Q: What does HSE06+D3 give for a freestanding sheet of triclinic Te₂O₃F₂ in P1̄, #2 (1-layer-thick film)?
A: The electron affinity (EA) is 3.28 eV.

Task: estimate the r2SCAN meta-GGA result for a tetragonal RhPtNi₂(110) slab in P4mm, #99 (5.7 Å slab) (remark: doubtful: it includes the strain energy of another functional's geometry).
Answer: specific surface energy 2.30 J m-2

Q: What does r2SCAN+rVV10 give for a Co-on-Cu substitution (CoCu) in L10 AuCu in P4/mmm, #123 (1/16 substitution) (remark: doubtful)?
A: The energy of substitution is 0.81 eV.

Task: estimate the HSE06 hybrid DFT result for a rhombohedral Cs₄BeP₂(112̄0) slab in R3̄m, #166 (9.0 Å slab).
Answer: electron affinity (EA) 1.64 eV

Q: What does HSE06 hybrid DFT give for a neutral vacancy on the N sublattice (VN) in hexagonal Ta₂MoN₃ in P6̄2m, #189 (36-atom supercell, referenced to the pure elements) (remark: doubtful: it includes the strain energy of another functional's geometry)?
A: The formation energy E_f is 2.15 eV.

Q: What does vdW-DF3-opt2 give for the (010) surface of Au4CuGa in Cmmm (21.7 Å film) (remark: doubtful: it includes the strain energy of another functional's geometry)?
A: The specific surface energy is 0.99 J m-2.

Task: estimate the r2SCAN meta-GGA result for a neutral C-on-N antisite defect (CN) in monoclinic Sc₄CN in P2/m, #10 (24-atom host supercell).
Answer: electronic density of states near the Fermi level (within about 0.4 eV) 0.674 states/eV per atom

Task: estimate the r2SCAN meta-GGA result for a neutral Ca-on-La antisite defect (CaLa) in tetragonal CaLa₄Se₅ in I4/m, #87 (30-atom host supercell).
Answer: mean outward NN displacement Δr around the defect -0.069 Å and largest displacement magnitude among host-lattice atoms 0.090 Å

Q: What does r2SCAN meta-GGA give for a F-on-O substitution (FO) in rhombohedral Li₆UO₆ in R3̄m, #166 (1/24 substitution)?
A: The energy of substitution is -1.15 eV.

Q: What does r2SCAN+rVV10 give for a vanadium-on-Mo substitution in trigonal Ta₃W₂Mo in P3m1, #156 (1/6 substitution)?
A: The electronic density of states near the Fermi level (within about 0.4 eV) is 0.755 states/eV per atom.

Q: What does WC give for a neutral N interstitial (Nᵢ) in tetragonal NbCuAl₂ in P4/mmm, #123 (32-atom host supercell)?
A: The electronic density of states near the Fermi level (within about 0.4 eV) is 0.309 states/eV per atom.

Task: estimate the r2SCAN meta-GGA result for the (11-20) surface of RbLi2SbBr6 in R-3 (10.3 Å film).
Answer: electron affinity (EA) 3.78 eV

Task: estimate the r2SCAN meta-GGA result for an orthorhombic RhCu₅(100) slab in Cmmm, #65 (3.7 Å slab).
Answer: ⟨dNN⟩ 2.467 Å, slab thickness between the outermost nuclei 1.928 Å and min. internuclear distance 2.440 Å

Q: What does mBEEF give for an I-on-Se substitution (ISe) (site 1 of 3) in monoclinic BaYBSe₄ in P2₁/m, #11 (1/16 substitution)?
A: The net spin magnetisation per cell is 0.999 μB and the max. atomic spin moment ms is 0.240 μB.

Q: What does r2SCAN meta-GGA give for cubic KReCl₆ in Fm3̄m, #225?
A: The mass density is 2.278 g/cm3, the ⟨dNN⟩ is 2.415 Å, the cell parameter a is 10.85 Å and the average Cl nearest-neighbor distance is 2.316 Å.

Task: estimate the HSE06 hybrid DFT result for cubic Na₃NbSe₄ in I4̄3m, #217.
Answer: conduction-band effective mass 0.94 m0